DFT results

Formula & Space group & Case & Theory & Remark & Calculated widest gap near the Fermi level [eV] & Calculated gap between filled and empty levels [eV] \\
\hline
Ca$_{4}$IrO$_{6}$ & R$\bar{3}$c & chromium substitutional on iridium (CrIr), substitution level 1/4 & DFT-r2SCAN & doubtful: the moment doesn't fit the electron count, so bands are partly filled on this k-mesh & 2.836 & 0.000 \\